Task: estimate the GGA-PBEsol result for the (110) surface of Sc3Co2Zn (P4/mmm) (8.7 Å film).
Answer: DOS within ~0.2 eV of EF 0.895 states/eV per atom

Q: What does r²SCAN give for the (110) surface of MnCo2Al (Fm-3m) (8.0 Å film)?
A: The DOS within ~0.2 eV of EF is 0.501 states/eV per atom, the spin polarization P close to the Fermi level is -6.13 % and the largest local magnetic moment (spin contribution) is 3.507 μB.